First-principles data

| Formula | Symmetry | Case | Functional | Remark | Result |
|---|---|---|---|---|---|
| FeRh5Ga4 | #123 | (110) face, 4.2 Å film | HSE06 | doubtful | spin polarization near E_F -23.19 % |
| layered perovskite Sr2RuO4 | #139 | Fe(Ru) defect, 1 in 5 | PBEsol | - | spin polarization near E_F 8.29 % |
| FePtCu2 | #119 | (100) face, 3.7 Å film | r2SCAN+rVV10 | doubtful | spin polarization near E_F -57.11 % |
| FePt2 | #141 | (001) face, 5.7 Å film | HSE06 | doubtful | spin polarization near E_F -42.52 % |
| Co2AlGe | P4/mmm | In substituting for Ge, 1 in 8 | r2SCAN | - | spin polarization near E_F 32.62 %; total spin magnetic moment of the cell 10.24 μ_B; largest atomic spin magnetic moment 0.800 μ_B |
| K2RuBr6 | Fm-3m | neutral Ru-on-Br antisite, 36-atom cell | r2SCAN | doubtful: the cell, or its vacuum, may be too small for this result | spin polarization near E_F -45.16 %; total spin magnetic moment of the cell 4.115 μ_B |
| ScAl2Si2 | P-3m1 | Mn substituting for Sc, 16.7% Mn | BEEF-vdW | - | spin polarization near E_F -7.12 %; total spin magnetic moment of the cell 4.07 μ_B; largest atomic spin magnetic moment 3.779 μ_B |
| ScFeSi | - | (100)-oriented slab, about 10 Å thick (on the ordered crystal's own axes), with Ni for the outermost Fe | PBEsol | doubtful | spin polarization near E_F -7.95 % |
| DyCu2Si2 | I4/mmm | (100) surface, 5.9 Å film | PBEsol | - | spin polarization near E_F -73.37 %; largest atomic spin magnetic moment 4.771 μ_B |
| Ba3RuCu2O9 | #164 | v(Cu)⁰ defect, 30-atom cell | PBEsol | doubtful | spin polarization near E_F 17.69 %; total spin magnetic moment of the cell 1.673 μ_B |
| MgMnZn6 | #38 | (010) face, 4.1 Å film | AM05 | doubtful | spin polarization near E_F -1.28 % |
| HfCo5 | #216 | v(Co)⁰ defect (16-fold site), 24-atom cell | HISS | doubtful: the run may have ended in a false, metastable or unconverged electronic or spin state | spin polarization near E_F 6.56 %; total spin magnetic moment of the cell 29.05 μ_B; largest atomic spin magnetic moment 1.959 μ_B |
| Gd2CoAl4Ge2 | #139 | (001) face, 9.7 Å film | r2SCAN | doubtful | spin polarization near E_F 58.50 % |
| Fr2CuF6 | #225 | F(i)⁰ defect, 36-atom cell | r2SCAN+rVV10 | - | spin polarization near E_F 98.96 %; total spin magnetic moment of the cell 3 μ_B; largest atomic spin magnetic moment 0.583 μ_B |
| Pd4Ni | #139 | - | PBEsol | - | spin polarization near E_F -41.21 %; arithmetic mean of the Voigt and Reuss shear moduli 70.15 GPa; E_VRH 188.9 GPa; C11 309.4 GPa; C12 127.2 GPa; C13 180.1 GPa |
| MgCu2O4 | Imma | N substituting for O (next to 2 Cu and 2 Mg), 12.5% N | PBEsol | - | spin polarization near E_F -8.29 % |
| Hf8Co4Cu3Rh | #139 | - | r2SCAN | - | spin polarization near E_F 19.12 %; largest atomic spin magnetic moment 1.491 μ_B; excess enthalpy over a mechanical mixture of P4/mmm Hf2CoRh and P4/mmm Hf2CoCu -25.14 meV/atom |
| MnAuAg | I4mm | (110) surface, 11.7 Å film | PBEsol | doubtful | spin polarization near E_F -25.89 % |
| FePtPdNi5 | #38 | Ga(Pt) defect, 1 in 4 | r2SCAN | doubtful: the average over energy may be far from the value at the Fermi level itself, and can even change the other way | spin polarization near E_F -63.77 % |
| Ni5Au4 | #139 | - | PBEsol | - | spin polarization near E_F -41.78 %; largest atomic spin magnetic moment 0.391 μ_B |
| TaVPd6 | #123 | Hf(Ta) defect, 1 in 4 | HSE06 | doubtful: the average over energy may be far from the value at the Fermi level itself, and can even change the other way | spin polarization near E_F 46.09 % |
| Ca5Ir3S4O8 | #38 | - | PBEsol | - | spin polarization near E_F -1.92 %; max. Γ phonon freq. (computed cell) 577.2 cm⁻¹; excess enthalpy over a mechanical mixture of P-62m Ca5Ir3O12 and P-62m Ca5Ir3S12 152.2 meV/atom |
| EuAuAs | #194 | Ge(As) defect, 1 in 8 | PBEsol | - | spin polarization near E_F 96.57 %; total spin magnetic moment of the cell 55.03 μ_B; largest atomic spin magnetic moment 6.799 μ_B |
| Co2Cu2Ag3Al | #99 | - | BEEF-vdW | doubtful | spin polarization near E_F -35.10 % |